First-principles data

Compound & Space group & Theory & E_form [eV atom⁻¹] \\
\hline
rhombohedral ordered Cs2Sn0.5Ge0.5Br6 & No. 166 & DFT-PBEsol & -1.37 \\